First-principles data

orthorhombic GeS (Cmcm) by HSE06 with spin-orbit coupling -> excess of the least direct gap over the band gap by HSE06 with spin-orbit coupling 0.56 eV, narrowing of HSE06's band gap by spin-orbit coupling 0.00 eV